Simulation summary

Crystal, Symmetry, System, Functional, Result
Zr₂TiPt₄Si₄, Immm, +1.2% uniaxial strain along [010], DFT (r2SCAN), "density of states within about 0.4 eV of the Fermi level 0.340 states/eV per atom; energy relative to the unstrained cell 1.676 meV/atom; uniaxial stress, positive in tension 2.821 GPa"
NbMo₃SSe₇, P3m1, +0.8% biaxial strain in the (0001) plane, rVV10, "density of states within about 0.4 eV of the Fermi level 0.251 states/eV per atom; energy relative to the unstrained cell 1.643 meV/atom; mean in-plane stress, positive in tension 1.513 GPa"
LaMnPtGe₂, I-4m2, -, r2SCAN+SOC, "density of states within about 0.4 eV of the Fermi level 0.397 states/eV per atom; largest spin moment on one atom 3.825 μB; largest orbital moment on one atom, in size 0.021 μB"
Ca₂LaYGa₄Si₄, C2/m, on the lattice of Ca2LaYAl4Si4, r2SCAN+SOC, density of states within about 0.4 eV of the Fermi level 0.367 states/eV per atom
Cu₂HgPbS₃Se, P1, P1 order with 67% unlike pairs, DFT (PBEsol), density of states within about 0.4 eV of the Fermi level 0.422 states/eV per atom; energy relative to the Cm order -8.617 meV/atom
Mg₄Sn₂STe₅, P3m1, -, DFT (PBEsol), density of states within about 0.4 eV of the Fermi level 0.061 states/eV per atom; shear modulus (Hill average) 27.50 GPa; Young's modulus (Hill average) 69.89 GPa; elastic constant C11 84.93 GPa; elastic constant C12 32.31 GPa; elastic constant C13 35.65 GPa
SnPt₃Te₈, P-3m1, +1% biaxial strain in the (0001) plane, r2SCAN+D3(BJ), "density of states within about 0.4 eV of the Fermi level 0.356 states/eV per atom; energy relative to the unstrained cell 2.380 meV/atom; mean in-plane stress, positive in tension 1.435 GPa"
Ag₂CoGeSe₄, Pmn2₁, spins parallel, rev-vdW-DF2, density of states within about 0.4 eV of the Fermi level 0.482 states/eV per atom; spin polarisation near the Fermi level -43.11 %; largest spin moment on one atom 1.964 μB
V₄CoNi₃Si₄, Pmm2, -, DFT (LDA), density of states within about 0.4 eV of the Fermi level 0.680 states/eV per atom
ordered Zr₀.₅Ti₀.₅N, C2, -, DFT (r2SCAN), density of states within about 0.4 eV of the Fermi level 0.404 states/eV per atom
Pd₉AgBi₂, P4/mmm, at 2 GPa, r2SCAN-L, density of states within about 0.4 eV of the Fermi level 0.630 states/eV per atom
Co₄IrPtNi₂Al₈, Fmm2, on the lattice of Ru4IrPtNi2Al8, DFT (LDA), density of states within about 0.4 eV of the Fermi level 0.595 states/eV per atom; spin polarisation near the Fermi level 0.85 %; largest spin moment on one atom 0.309 μB